First-principles data

compound; symmetry; case; method; result
cubic Y₆Mg₂₃Sn; Fm3̄m, #225; 119Sn Mössbauer parameters; r2SCAN; "isomer shift against CaSnO3 or SnO2 (Sn) 1.97 mm/s; quadrupole splitting (Sn) 0.00 mm/s"
orthorhombic Cu₂MgSnTe₄; Pmn2₁, #31; 119Sn Mössbauer parameters; r²SCAN+rVV10; "isomer shift against CaSnO3 or SnO2 (Sn) 2.02 mm/s; quadrupole splitting (Sn) -0.08 mm/s; field gradient Vzz (Sn) 0.91 ×10²¹ V/m²; field gradient's asymmetry (Sn) 0.38"